DFT results

| Crystal | Method | Remark | Result |
|---|---|---|---|
| Ti3SiC2 on α-Ga2O3(0001) | r2SCAN | - | γ_int -3.39 J/m² |
| Sr₂Nb₅O₉(001)/LaYO₃(100) stack | r2SCAN+rVV10 | this method failed a lab check: work of separation | interfacial work of separation 1.22 J/m² |